First-principles data

With RPBE//rev-vdW-DF2, we obtain for the decomposition of surface-bound Si2H6 to surface-bound SiH3SiH2 and H on Si-terminated PtSi(011) (b < a < c) bearing an Cl precoverage of 6.3 per nm² (cell cross-section 1.58 nm^2) (remark: not checked against measurements; the surface itself rearranges) a reaction energy (each species adsorbed separately) of 0.99 eV.

With optB88-vdW//rev-vdW-DF2, we obtain for the reaction Zr(CH3O)(MeCp)2(CH3)* → Zr(CH3O)(MeCp)2(CH2)* + H* on Al-terminated D023-ZrAl3(110) (remark: this method puts whole depositions too far uphill) a reaction energy (each species adsorbed separately) of -0.64 eV.

Calculations on the reaction IrCp(CO)2* → IrCp(CO)* + CO* on Ir(100) with RPBE//rev-vdW-DF2 (remark: this method puts whole depositions too far uphill; an adsorbate's ring lies on the surface, and has nearly left its metal) yield a reaction energy (each species adsorbed separately) of -0.52 eV.

With HSE06-D3(BJ)//r2SCAN+rVV10, we obtain for the etch step (*Ge)2(*GeF)GeF + Br(g) → (*Ge)2GeBrF + *GeF• (Br• breaking the Ge-Ge dimer bond) on Ge(100)-(2×1), with one F on each dimer atom (1.28 nm² cell) (remark: not checked against measurements; without the halogen atom's spin-orbit coupling) a reaction energy (from the separated reactants to the product) of -2.02 eV.

With RPBE//rev-vdW-DF2, we obtain for Ni(cyclo[CCHCHCHCH])(NO)* → Ni(NO)* + cyclo[CCHCHCHCH]* on Al-terminated NiAl(100) (remark: this method puts whole depositions too far uphill; an adsorbate's ring lies on the surface, and has nearly left its metal) a reaction energy (each species adsorbed separately) of -0.25 eV.

With rev-vdW-DF2, we obtain for the reaction CH3OH* → CH3* + OH* on Mo(321) precovered with 1.8 acac per nm² (1.67 nm² cell, acac: acetylacetonate) (remark: not checked against measurements; the layer has a lower arrangement that the search missed) a reaction energy (each species adsorbed separately) of -2.21 eV.

Calculations on the reaction N2H4* → 2 NH2* on Ru(10-15) precovered with 8.9 NH per nm² (1.35 nm² cell) with RPBE//rev-vdW-DF2 (remark: not checked against measurements) yield a reaction energy (each species adsorbed separately) of -2.12 eV.

With RPBE//rev-vdW-DF2, we obtain for the reaction CH3CH2CH2* → CH3CHCH2* + H* on Co/Si-terminated CoSi2(110) (remark: not checked against measurements) a reaction energy (each species adsorbed separately) of 0.00 eV.

With rev-vdW-DF2//r2SCAN+rVV10, we obtain for the ligand transfer F* + HCOOH → HCOO* + HF, which hands HCOO to a top Zn atom (originally bonded to 5 F) on (110) facet of ZnF2 (1.65 nm^2 surface supercell) (remark: not checked against measurements; the product has a lower form) a reaction energy (from the separated reactants to the separated products) of -0.12 eV and a desorption energy of the gaseous product of 0.55 eV.

With RPBE//rev-vdW-DF2, we obtain for the reaction AlH(CH3)Cl* → Al(CH3)Cl* + H* on Al/Cu-terminated η2-CuAl(001) (axes b < c < a) (remark: this method puts whole depositions too far uphill) a reaction energy (each species adsorbed separately) of 0.27 eV.

Calculations on the reaction CHCHCHCHCHCH* + O* → CHCHCHCCHCH* + OH* on Rh(100) with rev-vdW-DF2 (remark: not checked against measurements) yield a reaction energy (each species adsorbed separately) of -0.06 eV.

With rev-vdW-DF2, we obtain for the reaction Hf(CH3O)(MeCp)2N* → Hf(CH3O)(MeCp)2* + N* on Hf/N-terminated HfN(100) (remark: this method puts whole depositions too far uphill) a reaction energy (each species adsorbed separately) of 2.19 eV.

With rev-vdW-DF2, we obtain for the reaction Ni(Me-amd)* → Ni(CH3NC(CH3)NCH2)* + H* on Al-terminated Ni2Al3(10-11) (Me-amd: N,N'-dimethylacetamidinate) (remark: this method puts whole depositions too far uphill) a reaction energy (each species adsorbed separately) of -0.23 eV.

Calculations on H transfer from adsorbed CH3C(CH2)NCH to the Ni/Si-terminated NiSi(010) surface (unit cell with b < a < c) to give CH2C(CH2)NCH* and H* with r2SCAN+rVV10//rev-vdW-DF2 (remark: not checked against measurements) yield a reaction energy (each species adsorbed separately) of 0.03 eV.

Calculations on the reaction P-O + HCl → P-Cl + H-O of one molecule with one P-O bond in BPSG with an atomic ratio B:P:Si = 3:2:14 (modeled as Si28B6P4O75) (for cleavage of one typical 1.56 Å bond between the P under attack (bound to 4 O) and the departing O (bound to 1 P and 1 Si, bond angle 138°)) with PBE0-D3(BJ) on r2SCAN+rVV10 geometries (remark: the same calculation in r2SCAN+rVV10 missed its lab check on reaction energies; the glass is a bond-switching model) yield a reaction energy (from the free gas and the empty glass, negative if favourable) of 0.62 eV.

With rev-vdW-DF2//r2SCAN+rVV10, we obtain for the reaction B(C2H5)2* → BH(C2H5)* + C2H4(g) (β-hydride elimination; the group's β H atom goes to the B atom that bore the alkyl) at the two atoms of one dimer (Si-B(C2H5)2 and Si-H) on otherwise H-covered Si(001)-2×1 (2.36 nm² cell) (remark: not checked against measurements) a reaction energy (to the separated products) of 1.59 eV.

With ωB97M-V//r2SCAN+rVV10, we obtain for the ligand transfer F* + Al(CH3)3 → CH3* + AlF(CH3)2, which hands CH3 to a top Al atom (originally bonded to 2 O and 2 F; already with 1 CH3 in place of as many F) on fluorinated α-Al2O3(0001) with 10.2 F/nm² (1.37 nm^2 surface supercell) (remark: not checked against measurements; the ligand ends on another atom; the starting surface has a lower form) a reaction energy (from the most strongly bound state found to the separated products) of 1.90 eV.

Calculations on the reaction Ru(EtCp)* → Ru* + (EtCp)* on Al/Ru-terminated RuAl(110) with RPBE//rev-vdW-DF2 (remark: this method puts whole depositions too far uphill) yield a reaction energy (each species adsorbed separately) of 1.40 eV.

Calculations on the reaction OH* + phenol → OPh* + H2O (surface group's replacement) on hydroxylated bixbyite In2O3(111), with 3.4 bridging OH per nm² (1.78 nm² cell) with ωB97M-V//r2SCAN+rVV10 (remark: not checked against measurements; the product isn't quite the equation's) yield a reaction energy (from the separated reactants to the separated products) of -0.63 eV, a reaction energy (from the separated reactants to the adsorbed products, before desorption) of -1.79 eV and a desorption energy of the gaseous product of 1.16 eV.

Calculations on the etch step *OH + *OH → *O + H2O(g) (H2O forming from OH and a neighbouring OH; once the site has reacted with 2 HF) on bare monoclinic ZrO2(-111) (1.33 nm² cell) with rev-vdW-DF2//r2SCAN+rVV10 (remark: not checked against measurements; other bonds change too; the initial surface may have a lower form) yield a reaction energy (to the separated products, at the best site found) of 1.19 eV.

With r2SCAN+rVV10//rev-vdW-DF2, we obtain for the reaction Al(N(CH3)2)(acac)* → Al(N(CH3)2)* + acac* on Al/Cu-terminated θ-CuAl2(101) (acac: acetylacetonate) (remark: this method puts whole depositions too far uphill) a reaction energy (each species adsorbed separately) of 0.66 eV.

With RPBE//r2SCAN+rVV10, we obtain for the etch step (*N)3SiF + HF(g) + HF(g) → (*N)2SiF2 + *NH + HF(g) (HF breaking the Si-N back bond, with a second HF as the proton's relay) on amorphous Si3N4 with 4.3 × 10¹⁴ F/cm² and 4.3 × 10¹⁴ NH/cm² (fourfold-coordinated Si, initially 1.58 Å from F and 1.73/1.77/1.80 Å from its N neighbors, 1.80 Å bond dissociates, 1.16 nm² simulation cell) (remark: not checked against measurements; its edge-sharing tetrahedra may be unusually reactive; one patch of a glass that a learned potential made; one site of one small amorphous model; the surface is metastable, as it has a lower form) a reaction energy (from the separated reactants to the separated products) of -1.57 eV, a reaction energy (from the separated reactants to the adsorbed products, before desorption) of -1.82 eV and a desorption energy of the gaseous product of 0.25 eV.

With r2SCAN+rVV10, we obtain for the etch step (*Ge)(*GeCl)(*Si)SiCl + H(g) → Si-H-Ge, with the radical bridging the two atoms whose bond has parted (H• breaking the Si-Ge back bond, from the Si side) on Si0.5Ge0.5(100)-(2×1), with one Cl on each dimer atom (1.22 nm^2 surface supercell) (remark: not checked against measurements; a structure isn't fully relaxed; its electronic state is in doubt; one random arrangement of the alloy) a reaction energy (from the separated reactants to the product) of -0.73 eV.

Calculations on the surface reaction TaF(a) → Ta(a) + F(a) over Si-terminated TaSi2(10-12) precovered by Si at 15.7 per nm² (cell cross-section 1.53 nm^2) with optB88-vdW//rev-vdW-DF2 (remark: this method puts whole depositions too far uphill; the surface itself rearranges; the layer rearranges into a lower form than its reference; an adsorbed state may be short-lived; the layer has a lower arrangement that the search missed; the layer is metastable) yield a reaction energy (each species adsorbed separately) of 0.44 eV.